DFT results

Compound  Space group  Method  Result
ZnCo3F8  C222  r2SCAN+U  average second-order on-site IFC of Zn atoms 191 N/m; average second-order on-site IFC of Co atoms 201 N/m; average second-order on-site IFC of F atoms 111 N/m
BaCaCo2F8  P-1  r2SCAN+U  average second-order on-site IFC of Ba atoms 122 N/m; average second-order on-site IFC of Ca atoms 130 N/m; average second-order on-site IFC of Co atoms 189 N/m; average second-order on-site IFC of F atoms 93 N/m
NaNd(SO4)2  P-1  r2SCAN meta-GGA  average second-order on-site IFC of Na atoms 32 N/m; average second-order on-site IFC of Nd atoms 214 N/m; average second-order on-site IFC of S atoms 1249 N/m; average second-order on-site IFC of O atoms 365 N/m
Rb4PbO4  P-1  r2SCAN meta-GGA  average second-order on-site IFC of Rb atoms 41 N/m; average second-order on-site IFC of Pb atoms 351 N/m; average second-order on-site IFC of O atoms 108 N/m
NaBaIrH6  F-43m  r2SCAN meta-GGA  average second-order on-site IFC of Na atoms 18 N/m; average second-order on-site IFC of Ba atoms 101 N/m; average second-order on-site IFC of Ir atoms 508 N/m; average second-order on-site IFC of H atoms 92 N/m
Sr5Ga2N4  Cmce  r2SCAN meta-GGA  average second-order on-site IFC of Sr atoms 95 N/m; average second-order on-site IFC of Ga atoms 143 N/m; average second-order on-site IFC of N atoms 121 N/m
Ba2N  R-3m  r2SCAN+rVV10  average second-order on-site IFC of Ba atoms 66 N/m; average second-order on-site IFC of N atoms 49 N/m
langasite Ba3Co3(TeO6)(PO4)2  -  r2SCAN+U  average second-order on-site IFC of Ba atoms 102 N/m; average second-order on-site IFC of Co atoms 202 N/m; average second-order on-site IFC of P atoms 993 N/m; average second-order on-site IFC of Te atoms 726 N/m; average second-order on-site IFC of O atoms 275 N/m
Rb4OBr2  I4/mmm  r2SCAN+rVV10  average second-order on-site IFC of Rb atoms 32 N/m; average second-order on-site IFC of O atoms 70 N/m; average second-order on-site IFC of Br atoms 19 N/m
MnAs2O6  P-31m  r2SCAN+U  average second-order on-site IFC of Mn atoms 105 N/m; average second-order on-site IFC of As atoms 604 N/m; average second-order on-site IFC of O atoms 282 N/m
YWN3  Ama2  r2SCAN meta-GGA  average second-order on-site IFC of Y atoms 157 N/m; average second-order on-site IFC of W atoms 693 N/m; average second-order on-site IFC of N atoms 278 N/m
LiCa3OsO6  R-3c  r2SCAN meta-GGA  average second-order on-site IFC of Li atoms 40 N/m; average second-order on-site IFC of Ca atoms 126 N/m; average second-order on-site IFC of Os atoms 695 N/m; average second-order on-site IFC of O atoms 184 N/m
weberite-type Ag2NiCrF7  -  r2SCAN+U  average second-order on-site IFC of Ag atoms 57 N/m; average second-order on-site IFC of Ni atoms 229 N/m; average second-order on-site IFC of Cr atoms 449 N/m; average second-order on-site IFC of F atoms 121 N/m
Y3BiS6  R-3  r2SCAN+rVV10  average second-order on-site IFC of Y atoms 129 N/m; average second-order on-site IFC of Bi atoms 128 N/m; average second-order on-site IFC of S atoms 103 N/m
V3MoO6  R3  r2SCAN+U  average second-order on-site IFC of V atoms 273 N/m; average second-order on-site IFC of Mo atoms 348 N/m; average second-order on-site IFC of O atoms 199 N/m
Pr4NS3Cl3  P63mc  r2SCAN meta-GGA  average second-order on-site IFC of Pr atoms 144 N/m; average second-order on-site IFC of N atoms 195 N/m; average second-order on-site IFC of S atoms 94 N/m; average second-order on-site IFC of Cl atoms 56 N/m
Mg4CdTe5  P3m1  r2SCAN+rVV10  average second-order on-site IFC of Mg atoms 80 N/m; average second-order on-site IFC of Cd atoms 79 N/m; average second-order on-site IFC of Te atoms 94 N/m
Sc4Se5S  C2/m  r2SCAN meta-GGA  average second-order on-site IFC of Sc atoms 113 N/m; average second-order on-site IFC of Se atoms 105 N/m; average second-order on-site IFC of S atoms 88 N/m
Zn2SnSe4  I-4  r2SCAN+rVV10  average second-order on-site IFC of Zn atoms 97 N/m; average second-order on-site IFC of Sn atoms 197 N/m; average second-order on-site IFC of Se atoms 125 N/m
NiInCr4S8  F-43m  r2SCAN meta-GGA  average second-order on-site IFC of Ni atoms 90 N/m; average second-order on-site IFC of In atoms 176 N/m; average second-order on-site IFC of Cr atoms 184 N/m; average second-order on-site IFC of S atoms 160 N/m
Al2Te5  C2/m  r2SCAN+rVV10  average second-order on-site IFC of Al atoms 127 N/m; average second-order on-site IFC of Te atoms 93 N/m
PTeSe3  P21/c  r2SCAN+rVV10  average second-order on-site IFC of P atoms 276 N/m; average second-order on-site IFC of Te atoms 88 N/m; average second-order on-site IFC of Se atoms 113 N/m
Rb3GaO3  C2/m  r2SCAN meta-GGA  average second-order on-site IFC of Rb atoms 47 N/m; average second-order on-site IFC of Ga atoms 345 N/m; average second-order on-site IFC of O atoms 145 N/m
SrCuInTe3  P21/m  r2SCAN+rVV10  average second-order on-site IFC of Sr atoms 53 N/m; average second-order on-site IFC of Cu atoms 57 N/m; average second-order on-site IFC of In atoms 76 N/m; average second-order on-site IFC of Te atoms 80 N/m
scheelite LuVO4  -  r2SCAN meta-GGA  average second-order on-site IFC of Lu atoms 195 N/m; average second-order on-site IFC of V atoms 711 N/m; average second-order on-site IFC of O atoms 239 N/m
hexagonal close-packed Zn  -  r2SCAN meta-GGA  average second-order on-site IFC of Zn atoms 70 N/m
LiScP2O7  P21  r2SCAN meta-GGA  average second-order on-site IFC of Li atoms 56 N/m; average second-order on-site IFC of Sc atoms 280 N/m; average second-order on-site IFC of P atoms 1030 N/m; average second-order on-site IFC of O atoms 367 N/m
SrCa5S6  C2/m  r2SCAN meta-GGA  average second-order on-site IFC of Sr atoms 105 N/m; average second-order on-site IFC of Ca atoms 85 N/m; average second-order on-site IFC of S atoms 90 N/m
CoNb3S6  P6322  r2SCAN meta-GGA  average second-order on-site IFC of Co atoms 90 N/m; average second-order on-site IFC of Nb atoms 283 N/m; average second-order on-site IFC of S atoms 183 N/m
Ag2HgSnS4  I-42m  r2SCAN+rVV10  average second-order on-site IFC of Ag atoms 49 N/m; average second-order on-site IFC of Hg atoms 63 N/m; average second-order on-site IFC of Sn atoms 213 N/m; average second-order on-site IFC of S atoms 124 N/m
CoZr2S4  Cm  r2SCAN meta-GGA  average second-order on-site IFC of Co atoms 132 N/m; average second-order on-site IFC of Zr atoms 166 N/m; average second-order on-site IFC of S atoms 152 N/m
Sm3RuO7  Amm2  r2SCAN meta-GGA  average second-order on-site IFC of Sm atoms 209 N/m; average second-order on-site IFC of Ru atoms 547 N/m; average second-order on-site IFC of O atoms 181 N/m